r²SCAN run on silica (SiO2) (Cc, monoclinic), (001) plane strained biaxially by +0.75% finished: theoretical VBM–CBM gap = 6.30 eV; vs experiment: unstrained SiO2 (phase not stated): band gap 9.0 eV (indirect)
HSE06 run on MgZn3STe3 (Amm2) finished: average volume per atom = 27.7 Å³/atom
r²SCAN run on HfCuIr2Co2Al2 (P-4m2, tetragonal) finished: average volume per atom = 13.4 Å³/atom
PBEsol run on SrN6 (P2_1/m, monoclinic), lattice fixed to that of BaN6 finished: elastic-constant Debye temperature TD = 263.3 K